DFT results

With r2SCAN+rVV10, we obtain for a free-standing (-101) film of 8 cation layers cut from monoclinic (P21/c) HfO2 (with 3 NH3 taken up on each face per 35 Å² cell) (remark: not checked against measurements) a surface energy γ (mean of both faces, relative to the crystal and free NH3 at 0 K) of 0.35 J/m2, a total energy referenced to the bulk monoclinic (P21/c) crystal and isolated NH3 molecules at T = 0 K of 93.6 meV per cation and a total-energy change on adsorption per NH3 added to the pristine slab (negative if stabilizing) of -1.086 eV.